Calculated properties

Compound & Space group & Case & Functional & Calculated band gap E$_g$ [eV] & expt. \\
\hline
tantalum tungsten selenide TaWSe$_4$ & C2/m, #12 & +2% uniaxial strain along [001] & vdW-DF & 0.00 & - \\
h-zirconium ruthenium phosphide & - & - & r2SCAN & 0.00 & band gap 0 eV (hexagonal ZrRuSi type (ordered Fe2P), a metal, no gap) \\